Calculations on ordered Cd0.25Hg0.75Se0.5Te0.5 in Cmm2 with PET-MAD-S 1.6+D3(BJ) (machine-learned potential) yield a shear modulus (Hill average) of 11.92 GPa, a Young's modulus (Hill average) of 32.79 GPa, a Poisson's ratio (Hill average) of 0.376, a longitudinal speed of sound in a polycrystal of 2.855 km/s, a transverse speed of sound in a polycrystal of 1.273 km/s and an elastic Debye temperature of 134.9 K. With PBEsol, we obtain for MnAl6Si2 in P-62m a bulk modulus of 104 GPa. With AM05, we obtain for ordered Zn0.75Hg0.25Se0.5Te0.5 in Amm2 a calculated band gap of 0.49 eV. Calculations on SrLaScO4 in I4mm with TPSS yield a mean electron mass of 0.70 m_e. Calculations on Cd2Ga2Sn3 in P1 with HSE12 (remark: doubtful: it includes the strain energy of another functional's geometry) yield an energy relative to the P-1 order with 50% unlike pairs of 1.060 meV/atom. Calculations on PdNO2F6 in Cmmm with vdW-DF-C09 yield a net moment of 0.09 μB/atom. Calculations on SnTaMoS6 in P3m1 with r²SCAN+rVV10 yield a lattice constant a of 3.436 Å, a lattice constant c of 17.68 Å, a density of 5.399 g/cm³, a mean distance to the nearest neighbour of 2.483 Å, a shortest distance from S to its first shell of neighbours of 2.452 Å and a longest distance from S to its first shell of neighbours of 2.515 Å. With PBEsol, we obtain for CsTlIn2Cl4 in P2/m a lowest optical phonon at the zone centre (negative if imaginary) of -61.80 cm⁻¹, a mean electronic relative permittivity of 4.238 and a long-wavelength refractive index (mean over directions) of 2.059. Calculations on Pb2MgSeTe2 in I4/mmm with r2SCAN yield a density of 6.846 g/cm³, a mean distance to the nearest neighbour of 2.868 Å, a lattice constant a of 4.513 Å, a lattice constant c of 18.41 Å and a mean distance from the Mg site to its 6 nearest neighbours of 3.075 Å. Calculations on BaZnGe2O6 in R-3 with r2SCAN yield a bulk modulus of 112 GPa. Calculations on CuMnS2 in P63/mmc with r2SCAN yield a calculated band gap of 0.00 eV. With LDA, we obtain for Pb3ZrTi2O9 in P4/mmm a calculated smallest direct gap of 1.564 eV. Calculations on V5Mn4Cu in P4/mmm with PBEsol yield a density of states within about 0.2 eV of the Fermi level of 0.576 states/eV per atom. Calculations on ordered Hg0.5Cd0.5Se0.5Te0.5 in P3m1 with SOGGA yield a volume of 31.1 Å³/atom. Calculations on Ba3Cu6SiGe2 in C2/m (+1.5% biaxial strain in the (001) plane) with HSE06 (remark: doubtful) yield an energy relative to the unstrained cell of 5.002 meV/atom. With PBEsol, we obtain for ReNi7 in Fm-3m a density of 11.37 g/cm³, a mean distance to the nearest neighbour of 2.489 Å, a lattice constant a of 7.039 Å and a mean distance from the Re site to its 12 nearest neighbours of 2.489 Å. Calculations on ordered SnS0.4Se0.2Te0.4 in I4mm with PET-MAD-S 1.6 (machine-learned potential) yield an energy of formation of -0.32 eV/atom. Calculations on TaAu3 in P-6m2 with HSE06 yield an elastic Debye temperature of 194.6 K. With PBEsol, we obtain for CuZnGaSe3 in Cm an energy of formation of -0.49 eV/atom. Calculations on AgCo2SbTe4 in I-42m with SevenNet-l3i5 (machine-learned potential) yield a volume of 28.7 Å³/atom. With PET-OMat-S (machine-learned potential), we obtain for Sn2Pb2HgTe5 in Cm an energy of formation of -0.28 eV/atom. With PBEsol, we obtain for K2CuC2O6 in Fdd2 (at 6 GPa) a net moment of 0.09 μB/atom. Calculations on MnFe11Pt2Pd2 in Amm2 (under biaxial strain of -1.6% in the (100) plane) with PBEsol yield a volume of 12.3 Å³/atom. Calculations on MgZn2O3 in I-4m2 (-1% biaxial strain in the (110) plane) with PBEsol yield an energy relative to the unstrained cell of 0.820 meV/atom and a mean in-plane stress, positive in tension of -1.037 GPa. Calculations on iodine azide in Cmc2_1 (at 4 GPa) with LDA yield a mean electron mass of 2.10 m_e. With PBEsol, we obtain for Fe6GaMg in P4/mmm a volume of 12.1 Å³/atom. Calculations on ordered CaAlSi0.5Ge0.5O4F in C2 with TPSS (remark: doubtful: it includes the strain energy of another functional's geometry) yield an energy of formation of -3.01 eV/atom. With PBEsol, we obtain for RuNiCu in Imm2 (uniaxially strained by +0.8% along [010]) a density of states within about 0.2 eV of the Fermi level of 1.525 states/eV per atom, a mean Fermi velocity of 2.052 10⁵ m/s, an energy relative to the unstrained cell of 0.285 meV/atom and a uniaxial stress, positive in tension of 0.908 GPa. Calculations on Co2ZrSi2 in I4/mmm with LDA yield an energy of formation of -0.93 eV/atom. Calculations on MoSe2 in P-6m2 (at 2 GPa) with DD-PBE0 yield a calculated smallest direct gap of 1.901 eV. In the lab, MoSe2 (P63/mmc) at ambient pressure shows a smallest direct gap of 1.55 eV (single crystal, 300 K, A exciton transition energy, exciton binding not added, piezoreflectance). With r2SCAN, we obtain for LaZn2GeC in Cmcm ((001) biaxial strain, ε∥ = +1.6%, ε⊥ = 0) a reflectance at 589 nm of 45.10 %, a refractive index at 589 nm of 3.109, an extinction coefficient at 589 nm of 2.402, a refractive index at 193 nm of 1.195 and an extinction coefficient at 193 nm of 2.005. Calculations on Cd2LaRh in Cmcm with optB86b-vdW (remark: doubtful: it includes the strain energy of another functional's geometry) yield an energy of formation of -0.51 eV/atom.